First-principles data

compound & symmetry & case & theory & remark & result \\
\hline
SrY$_{2}$Ni$_{4}$Ga$_{2}$(010) surface & C2/m & d$_{slab}$ = 4.1 Å & r2SCAN & - & avg. NN distance r$_{NN}$ 2.513 Å; film thickness measured between the outermost atomic centers 2.893 Å; closest atom–atom distance 2.360 Å \\
Pt8PdAl2 & C2/m & (001) surface, 11.9 Å film & HSE06 & doubtful: it includes the strain energy of another functional's geometry & surface energy γ 1.97 J/m^2 \\
Zr$_{2}$TeSe$_{3}$ & Pmn2$_{1}$ & - & rev-vdW-DF2 & - & formation energy -1.24 eV atom⁻¹ \\
CaGe2As2 & R-3m & sheet, 2 layers & HSEsol & - & IP 3.97 eV \\
Ir$_{5}$Pd(10$\bar{1}$0) surface & P$\bar{3}$m1 & d$_{slab}$ = 7.0 Å & PBEsol & - & workfunction 5.29 eV \\
IrPtGe$_{2}$(010) surface & P2$_{1}$/m & d$_{slab}$ = 5.5 Å & r²SCAN+SOC & doubtful: it includes the strain energy of another functional's geometry & surface energy γ 1.60 J/m^2 \\
Nb$_{4}$AuSiC$_{2}$ & P$\bar{6}$m2 & Si$_{C}$[0], 32-site supercell, all Δμ = 0 relative to the elemental phases & r²SCAN+SOC & - & E$_{form}$ 3.10 eV \\
Ga$_{7}$AlTe$_{2}$Se$_{6}$ & P3m1 & I$_{Se}$ (site 5 of 6), on 1 of 18 sublattice sites & HSE06+D3(BJ) & doubtful & theoretical largest energy gap near the Fermi level 1.307 eV \\